With r2SCAN, we obtain for Mn2O6Zr [P-31m, No. 162] (at 5 GPa) (remark: not the ground state; without LO-TO splitting) a top optical phonon of 789 cm⁻¹.
With r2SCAN, we obtain for ordered RhIn0.2Al0.8 [P4/mmm, No. 123] an energy of formation of -1.03 eV per atom.
Calculations on AuBr4Tl [C2/m, No. 12] with LDA yield a lowest optical phonon at the zone centre (negative if imaginary) of 33.89 cm⁻¹.
Calculations on BaSr3Mg2P4 [Cm] with HSE06 yield a calculated band gap of 1.90 eV.
With PBEsol, we obtain for Ge4Hf3Sb4Zr [I4mm, No. 107] (at 1 GPa) a volume of 20.1 Å³ per atom.
Calculations on C3Ge2Si6Sn [Fmm2, No. 42] with PET-MAD-S 1.6 (machine-learned potential) yield a shear modulus (Hill average) of 61.24 GPa, a Young's modulus (Hill average) of 154.3 GPa, a highest zone-centre vibration of the computed cell of 712.6 cm⁻¹, an energy of mixing from Si2CSn and Si2CGe in the Fmm2 structure of 1.877 meV/atom, a Poisson's ratio (Hill average) of 0.259 and a Vickers hardness (empirical estimate) of 9.248 GPa.
Calculations on ordered Mg0.4Zn0.6Te [I-4m2, No. 119] with r2SCAN yield a static permittivity of 9.2.
Calculations on Pd2ZnZr [P6_3/mmc, No. 194] with PBEsol yield a resistivity at 300 K of 21.9 μΩ cm.